Computed values

Crystal	Case	Theory	Remark	Result
gaseous HfF⁺	singlet, cation of: hafnium monofluoride	ωB97X-D3(BJ)	-	hafnium–fluorine distance 1.811 Å
gaseous HfF2⁻	doublet, anion of: hafnium difluoride	ωB97X-D3(BJ)	-	Hf(center)–F(ligand) distance 1.980 Å; ∠F–Hf–F 169 deg
gaseous HfFCl2⁻	singlet, anion of: dichlorofluorohafnium	ωB97X-D3(BJ)	-	hafnium–fluorine distance 1.922 Å; Hf(center)–Cl(ligand) distance 2.396 Å; ∠Cl–Hf–Cl 134 deg; ∠Cl–Hf–F 113 deg
gaseous HfF2(NH3)⁺	doublet, cation of: amminedifluorohafnium	ωB97X-D3(BJ)	-	Hf(center)–F(ligand) distance 1.869 Å; hafnium–nitrogen distance 2.314 Å; ∠F–Hf–F 121 deg; ∠F–Hf–N 119 deg
gaseous HfF(NH3)⁻	triplet, anion of: amminefluorohafnium	ωB97X-D3(BJ)	a ground state's spin is unsure; more diffuse functions might bind the anion more	hafnium–fluorine distance 1.939 Å; hafnium–nitrogen distance 2.343 Å; ∠F–Hf–N 174 deg
gas-phase HfF$_{4}$···Zn(C$_{2}$H$_{5}$)$_{2}$ adduct formed prior to ligand exchange to Hf(C$_{2}$H$_{5}$)F$_{3}$ and Zn(C$_{2}$H$_{5}$)F	total electron spin 0	ωB97X-D3(BJ)	-	d(Hf–F) for the bond broken by the reaction 1.94 Å; Mayer bond index of the Hf-F bond that the reaction cleaves 0.87; d(Zn–C) for the bond broken by the reaction 2.01 Å; Mayer bond index of the Zn-C bond that the reaction cleaves 0.76; Hf–C separation for the bond created by the reaction 2.64 Å; Mayer bond order of the Hf–C bond formed in the reaction 0.26
product complex for the gas-phase silylation reaction HfF$_{4}$ + Si$_{2}$H$_{6}$ → Hf(SiH$_{3}$)F$_{3}$ + SiH$_{3}$F	total electron spin 0	ωB97X-D3(BJ)	-	d(Hf–F) for the bond broken by the reaction 2.36 Å; Mayer bond index of the Hf-F bond that the reaction cleaves 0.19; length of the silicon–silicon bond that breaks during the reaction 3.87 Å; Mayer BO for the Si-Si bond that undergoes cleavage 0.00; Hf–Si separation for the bond created by the reaction 2.73 Å; Mayer bond order of the Hf–Si bond formed in the reaction 0.92
reaction intermediate along the gas-phase insertion pathway from HfF$_{4}$ and SiH$_{2}$ to Hf(SiH$_{2}$F)F$_{3}$	singlet state, old and new bonds both present	ωB97X-D3(BJ)	-	d(Hf–F) for the bond broken by the reaction 2.17 Å; Mayer bond index of the Hf-F bond that the reaction cleaves 0.38; Hf–Si separation for the bond created by the reaction 2.78 Å; Mayer bond order of the Hf–Si bond formed in the reaction 0.37; Si–F separation for the bond created by the reaction 1.80 Å; Mayer bond order of the Si–F bond formed in the reaction 0.65
gaseous HfF(OH)2	name: fluorodihydroxohafnium	ωB97X-D3(BJ)	-	hafnium–fluorine distance 1.928 Å; Hf(center)–O(ligand) distance 1.924 Å; ∠F–Hf–O 119 deg; ∠O–Hf–O 123 deg
gaseous HfF4(NCMe)	NCMe: acetonitrile	PBE0-D3(BJ)	-	R(Hf-F), central atom-ligand 1.907 Å; R(Hf-N), central atom-ligand 2.408 Å; intrinsic atomic orbital charge on the central Hf 1.90 e; QTAIM charge on the central Hf 2.83 e
gaseous HfFCl3⁺	doublet, cation of: trichlorofluorohafnium	ωB97X-D3(BJ)	-	hafnium–fluorine distance 1.857 Å; shortest center-to-ligand Hf-Cl distance 2.270 Å; longest center-to-ligand Hf–Cl distance 2.400 Å; minimum bond angle θ(Cl–Hf–Cl) 68 deg; largest angle subtended at Hf by two Cl atoms 116 deg; smallest Cl–Hf–F bond angle 116 deg
gaseous HfF4(PMe3)	-	PBE0-D3(BJ)	-	R(Hf-F), central atom-ligand 1.912 Å; R(Hf-P), central atom-ligand 2.837 Å; intrinsic atomic orbital charge on the central Hf 1.83 e; QTAIM charge on the central Hf 2.78 e
prereaction complex for the ligand exchange HfF$_{4}$(g) + SiH$_{3}$N(CH$_{3}$)$_{2}$(g) → Hf(N(CH$_{3}$)$_{2}$)F$_{3}$(g) + SiH$_{3}$F(g)	total electron spin 0	ωB97X-D3(BJ)	-	d(Hf–F) for the bond broken by the reaction 1.94 Å; Mayer bond index of the Hf-F bond that the reaction cleaves 0.88; d(Si–N) for the bond broken by the reaction 1.79 Å; Mayer bond index of the Si-N bond that the reaction cleaves 0.87; Hf–N separation for the bond created by the reaction 2.41 Å; Mayer bond order of the Hf–N bond formed in the reaction 0.35
gaseous HfF2(OH)⁺	singlet, cation of: difluoro(hydroxo)hafnium	ωB97X-D3(BJ)	-	Hf(center)–F(ligand) distance 1.860 Å; hafnium–oxygen distance 1.851 Å; ∠F–Hf–F 111 deg; ∠F–Hf–O 111 deg
product complex for the gas-phase ligand-exchange reaction HfF$_{4}$ + Al(CH$_{3}$)$_{2}$Cl → HfClF$_{3}$ + Al(CH$_{3}$)$_{2}$F	total electron spin 0	ωB97X-D3(BJ)	-	d(Hf–F) for the bond broken by the reaction 2.12 Å; Mayer bond index of the Hf-F bond that the reaction cleaves 0.48; d(Al–Cl) for the bond broken by the reaction 4.37 Å; Mayer bond index of the Al-Cl bond that the reaction cleaves 0.00; Hf–Cl separation for the bond created by the reaction 2.33 Å; Mayer bond order of the Hf–Cl bond formed in the reaction 1.14
gaseous HfF2(NH2)⁻	singlet, anion of: amidodifluorohafnium	ωB97X-D3(BJ)	-	Hf(center)–F(ligand) distance 1.956 Å; hafnium–nitrogen distance 2.073 Å; ∠F–Hf–F 117 deg; ∠F–Hf–N 121 deg